First-principles data

With transition-state theory on HSE06-D3(BJ)//r²SCAN+rVV10, we obtain for the reaction O-H* + RuCp2 → O-Ru(C5H5)* + CpH (RuCp2 = bis(cyclopentadienyl)ruthenium) at a full inhibitor layer of bis(dimethylamino)dimethylsilane (bound by SiMe2(NMe2)2 + H* → SiC4H12N* + C2H7N; 0.7 per nm²) on amorphous SiO$_2$ with a methylated surface, used as a model of SiOCH, having 2.8 Si-CH$_3$ and 1.4 OH per square nanometer (lateral cell area 1.45 nm², under 10 Pa of gas) (remark: not checked against measurements; one patch of a glass that a learned potential made; the slab may have a lower form; with estimated vibrations) a log10 of the net rate per site in s⁻¹, ignoring competing reactions (150 °C) of -26.2, a log10 of the net rate per site in s⁻¹, ignoring competing reactions (250 °C) of -20.3 and a log10 of the net rate per site in s⁻¹, ignoring competing reactions (350 °C) of -16.6. With transition-state theory on optB88-vdW//r²SCAN+rVV10, we obtain for the reaction MoO2(acac)* + H2 → MoHO2* + Hacac on β-Si3N4(0001) with 6.0 OH and 6.0 NH per nm², carrying the product of O-H* + MoO2(acac)2 → O-MoO2(acac)* + Hacac (lateral cell area 1.50 nm², under 10 Pa of gas) (remark: not checked against measurements; the slab has a lower form) a log10 of the net rate per site in s⁻¹, ignoring competing reactions (150 °C) of -15.2, a log10 of the net rate per site in s⁻¹, ignoring competing reactions (250 °C) of -10.8, a log10 of the net rate per site in s⁻¹, ignoring competing reactions (350 °C) of -8.2 and a log10 of the net rate per site in s⁻¹, ignoring competing reactions (450 °C) of -6.5.